formula & space group & case & method & remark & result & experimental value \\
\hline
rhombohedral molybdenum(IV) sulfide & - & +2.25% biaxial strain in (0001), no Poisson relaxation & MACE-MPA-0+D3(BJ) (machine-learned potential) & - & lowest q = 0 optical phonon frequency ν_opt (minus sign if imaginary) 275.1 cm-1 & - \\
trigonal ordered VS0.5Se1.5 & P3m1, trigonal & - & DFT (PBE) & doubtful: it includes the strain energy of another functional's geometry & E_form -0.7 eV per atom & - \\
AgCuAl & P3m1 & at 3 GPa & DFT (r2SCAN) & - & volume per atom 14 Å^3/atom & - \\
2H-aluminium nitride & - & - & DFT (LDA) & - & θ_D from the mean sound velocity 926.7 K & Debye temperature 1150 K (wurtzite) \\
hexagonal ordered W0.25Mo0.75Se2 & P-6m2, hexagonal & - & rev-vdW-DF2 & - & m_e* 0.57 m₀ & - \\
hexagonal HfTaAl3C4 & P-6m2, hexagonal & - & AM05 & doubtful: it includes the strain energy of another functional's geometry & E_form -0.4 eV per atom & - \\
SiGe & P3m1 & +1% uniaxial strain along [0001] & GFN1-xTB (tight binding) & - & lowest q = 0 optical phonon frequency ν_opt (minus sign if imaginary) 55.99 cm-1 & - \\
trigonal Al3NPAs & P3m1, trigonal & - & DFT (PBEsol) & - & Hill-averaged shear modulus G_H 37.98 GPa; E_Hill 100.5 GPa; elastic tensor component C11 138.0 GPa; elastic tensor component C12 70.59 GPa; elastic tensor component C13 58.48 GPa; elastic tensor component C33 206.3 GPa & - \\
cubic rubidium lead triiodide & Pm-3m, cubic & pressure: 2 GPa & DFT (PBE) & without LO-TO splitting & ω_max(Γ) 111 cm-1 & - \\
Sn2GeSi3N8 & Pm & +1.5% biaxial strain in the (001) plane & DFT (PBEsol) & - & m_e* 0.31 m₀ & - \\
trigonal InGaAlP3 & P3m1, trigonal & - & DFT (PBE) & - & directionally averaged hole effective mass (harmonic mean) 0.251 m₀ & - \\
triclinic ordered Ge0.5Si0.5SSe & P1, triclinic & ordered P1 structure with 58% unlike-atom pairs & HSE06+D3(BJ) & - & theoretical bandgap energy 2.8 eV & - \\